With r2SCAN+rVV10//rev-vdW-DF2, we obtain for the reaction Mo(HBr)(NH2)Br3* → Mo(NH2)Br3* + HBr* on Mo/N-terminated β-Mo2N(001) (remark: the same calculation in rev-vdW-DF2 missed its lab check; may include the slab's own magnetism) an energy barrier for the surface reaction from the adsorbed initial state of 0.22 eV. Calculations on SiH(CH$_{3}$)$_{3}$(ads) → Si(CH$_{3}$)$_{3}$(ads) + H(ads) on Ir(111) at a F precoverage of 11.6 nm⁻² (A = 1.03 nm²) with RPBE//rev-vdW-DF2 (remark: an adsorbed state may be short-lived) yield an energy barrier for the surface reaction from the adsorbed initial state of 0.93 eV. Calculations on the reaction cyclo[CH2CHCHCHCHCH]* → C6H6* + H* on Mo(111) with rev-vdW-DF2 (remark: this method missed its lab check) yield an energy barrier for the surface reaction from the adsorbed initial state of 0.23 eV. Calculations on the reaction RuCp2* → Ru(Cp)* + (Cp)* on Al-terminated RuAl(100) with r2SCAN+rVV10//rev-vdW-DF2 (remark: the same calculation in rev-vdW-DF2 missed its lab check; the saddle is mainly another motion than the bond's breaking) yield an energy barrier for the surface reaction from the adsorbed initial state of 1.97 eV and a TS energy vs. gas-phase reactant of 1.36 eV. Calculations on the reaction CCO* → CO* + C* on Ru(10-11) with RPBE//rev-vdW-DF2 yield an energy barrier for the surface reaction from the adsorbed initial state of 0.59 eV. With rev-vdW-DF2, we obtain for the dissociation of adsorbed SiCl$_{2}$OH into adsorbed SiCl$_{2}$ and OH on the Si-terminated (112) surface of tetragonal MoSi$_{2}$ (remark: this method missed its lab check) an energy barrier for the surface reaction from the adsorbed initial state of 0.06 eV. Calculations on the reaction SiCH3* → CH3* + Si* on Si-terminated tetragonal WSi2(112) with rev-vdW-DF2 (remark: this method missed its lab check) yield an energy barrier for the surface reaction from the adsorbed initial state of 1.08 eV. Calculations on the reaction Al(CH3CH(CH2)CH3)2(Cp)* → Al(CH3CH(CH2)CH3)2* + (Cp)* on Al-terminated Al3Ti(110) with rev-vdW-DF2 (remark: this method missed its lab check) yield an energy barrier for the surface reaction from the adsorbed initial state of 0.21 eV and a TS energy vs. gas-phase reactant of -0.66 eV. Calculations on the reaction CH3N(CH2)CH3* → N(CH3)2* + CH2* on Al-terminated θ-CuAl2(001) with rev-vdW-DF2 (remark: this method missed its lab check) yield an energy barrier for the surface reaction from the adsorbed initial state of 1.04 eV. With rev-vdW-DF2, we obtain for splitting of Al(C$_{2}$H$_{5}$)F* into AlF* + C$_{2}$H$_{5}$* on the mixed aluminum/cobalt-terminated CoAl(110) surface (remark: this method missed its lab check) an energy barrier for the surface reaction from the adsorbed initial state of 0.25 eV. With r2SCAN+rVV10//rev-vdW-DF2, we obtain for the surface dissociation step CH$_{3}$C(O)CC(CH$_{3}$)O* + * → CH$_{3}$CCC(CH$_{3}$)O* + O* on Al/Rh-terminated RhAl(110) (remark: the same calculation in rev-vdW-DF2 missed its lab check) an energy barrier for the surface reaction from the adsorbed initial state of 0.76 eV. With optB88-vdW//rev-vdW-DF2, we obtain for the reaction Ni(CH2CHCH2)(Cp)* → Ni(Cp)* + CH2CHCH2* on Al/Ni-terminated NiAl(110) precovered with 2.1 CH2CHCH2 per nm² (A = 0.94 nm²) (remark: the same calculation in rev-vdW-DF2 missed its lab check on clean surfaces' barriers; DFT didn't follow the whole path) an energy barrier for the surface reaction from the adsorbed initial state of 0.99 eV and a TS energy vs. gas-phase reactant of 0.09 eV. With optB88-vdW//rev-vdW-DF2, we obtain for the reaction Ni(tmeda)Cl* → Ni(tmeda)* + Cl* on Si-terminated NiSi2(111) (tmeda: tetramethylethylenediamine) (remark: the same calculation in rev-vdW-DF2 missed its lab check; the barrier may be far too high, as the path may not begin at the reactant's lowest pose) an energy barrier for the surface reaction from the adsorbed initial state of 0.48 eV. With RPBE//rev-vdW-DF2, we obtain for the reaction CH2CH* → CH2C* + H* on Rh(111) an energy barrier for the surface reaction from the adsorbed initial state of 0.15 eV. Calculations on the formation of surface-bound C$_{6}$H$_{6}$ and H from adsorbed cyclo[CH$_{2}$CHCHCHCHCH] on Ni(111) with RPBE//rev-vdW-DF2 yield an energy barrier for the surface reaction from the adsorbed initial state of 0.48 eV. Calculations on the elementary step Al(CH$_{3}$)I$_{2}$* + * → AlI$_{2}$* + CH$_{3}$* on Al-terminated Al$_{3}$Ta(110) with rev-vdW-DF2 (remark: this method missed its lab check; the saddle has no imaginary mode on a rigid slab) yield an energy barrier for the surface reaction from the adsorbed initial state of 0.67 eV and a TS energy vs. gas-phase reactant of -1.52 eV. Calculations on COOH* -> CO$_{2}$* + H* on γ-TiAl(110) with Al termination with rev-vdW-DF2 (remark: this method missed its lab check) yield an energy barrier for the surface reaction from the adsorbed initial state of 0.63 eV. Calculations on the decomposition of the CuCl adsorbate to Cu and Cl adatoms on copper (111) with rev-vdW-DF2 (remark: this method missed its lab check; it probably has a faster way to split) yield an energy barrier for the surface reaction from the adsorbed initial state of 0.17 eV and a TS energy vs. gas-phase reactant of -2.26 eV. With optB88-vdW//rev-vdW-DF2, we obtain for the surface dissociation step AlH(CH$_{3}$)$_{2}$F* + * → AlH(CH$_{3}$)$_{2}$* + F* on Al/Ir-terminated IrAl(110) (remark: the same calculation in rev-vdW-DF2 missed its lab check; a bond is so stretched that an adsorbate may be little more than its pieces) an energy barrier for the surface reaction from the adsorbed initial state of 1.02 eV. Calculations on splitting of CH$_{3}$CH(CH$_{3}$)NCCHNC(CH$_{3}$)CH$_{3}$* into CH$_{3}$CH(CH$_{3}$)NCCHN* + CH$_{3}$CCH$_{3}$* on the mixed cobalt/silicon-terminated CoSi(100) surface with RPBE//rev-vdW-DF2 yield an energy barrier for the surface reaction from the adsorbed initial state of 0.84 eV and a TS energy vs. gas-phase reactant of -0.34 eV. Calculations on the reaction Ti(cyclo[CCHCHCHCH])Cl3* → TiCl3* + cyclo[CCHCHCHCH]* on Si-terminated TiSi(210) (axes b < c < a) with rev-vdW-DF2 (remark: this method missed its lab check; a bond is so stretched that an adsorbate may be little more than its pieces) yield an energy barrier for the surface reaction from the adsorbed initial state of 0.18 eV.